| compound | symmetry | method | remark | surface energy per unit area [J/m²] |
|---|---|---|---|---|
| Cu$_2$S(11-20) slab | P-31c | r²SCAN | perhaps lowered by a distortion | 0.08 |
| BiRu$_4$Sc$_3$(100) slab | Im-3m | r²SCAN+rVV10 | - | 2.39 |
| InNaTe$_2$(11-26) slab | R-3m | r²SCAN+rVV10 | - | 0.38 |
| AlO$_6$SbSi(101) slab | P4$_2$nm | r²SCAN | may be polar | 1.49 |